Q: What does DFT (r2SCAN) give for LaCu3Au2 (P6/mmm)?
A: The formation energy per atom is -0.36 eV per atom.

Q: What does DFT (r2SCAN) give for HoNi5Ge3 (Pnma)?
A: The formation energy per atom is -0.53 eV per atom.

Task: estimate the DFT (r2SCAN) result for ZnIn3 (R-3m).
Answer: formation energy per atom 0.05 eV per atom

Task: estimate the DFT (r2SCAN) result for Y2ScAu3 (P4/mmm).
Answer: formation energy per atom -0.89 eV per atom

Task: estimate the DFT (r2SCAN) result for GaCr2Se4 (Fd-3m).
Answer: formation energy per atom -0.77 eV per atom

Task: estimate the DFT (r2SCAN) result for Sc2Pd3Si5 (Ibam).
Answer: formation energy per atom -0.67 eV per atom

Q: What does DFT (r2SCAN) give for Ba4Au (Cm)?
A: The formation energy per atom is -0.32 eV per atom.

Task: estimate the DFT (r2SCAN) result for MgTiPd2 (P4/mmm).
Answer: formation energy per atom -0.62 eV per atom

Q: What does r²SCAN+U+rVV10 give for RbTlNiBr6 (P312)?
A: The formation energy per atom is -0.90 eV per atom.

Task: estimate the DFT (r2SCAN) result for Rb2USb3O12 (R-3m).
Answer: formation energy per atom -1.97 eV per atom

Q: What does DFT (r2SCAN) give for Hf5NbFe4 (P4/mmm)?
A: The formation energy per atom is -0.08 eV per atom.

Q: What does DFT (r2SCAN) give for Ca2Pt3InGa4 (P-4m2)?
A: The formation energy per atom is -0.81 eV per atom.

Task: estimate the DFT (r2SCAN) result for Co2IrAl3 (P4/mmm).
Answer: formation energy per atom -0.71 eV per atom

Q: What does DFT (r2SCAN) give for Rh5PdPt6 (Immm)?
A: The formation energy per atom is -0.02 eV per atom.

Q: What does r²SCAN+rVV10 give for C12H8N2O4S3 (P21212)?
A: The formation energy per atom is -0.03 eV per atom.

Q: What does DFT (r2SCAN) give for Sc6NiCu (I4/mmm)?
A: The formation energy per atom is -0.14 eV per atom.

Q: What does DFT (r2SCAN) give for CoCrSe3 (Cmc21)?
A: The formation energy per atom is -0.50 eV per atom.

Q: What does r²SCAN+rVV10 give for CsNbSBr4 (C2)?
A: The formation energy per atom is -1.36 eV per atom.

Task: estimate the r²SCAN+rVV10 result for AuGa2Se4 (P-42m).
Answer: formation energy per atom -0.42 eV per atom

Q: What does DFT (r2SCAN) give for La3NiGeS7 (P1)?
A: The formation energy per atom is -1.76 eV per atom.

Q: What does DFT (r2SCAN) give for Ti4NbNi4P4 (I4/m)?
A: The formation energy per atom is -1.07 eV per atom.

Task: estimate the DFT (r2SCAN) result for HfNiPd (Amm2).
Answer: formation energy per atom -0.57 eV per atom

Task: estimate the DFT (r2SCAN) result for NiRh4Cu (P4/mmm).
Answer: formation energy per atom 0.06 eV per atom

Task: estimate the DFT (r2SCAN) result for TaZn2 (P63/mmc).
Answer: formation energy per atom -0.16 eV per atom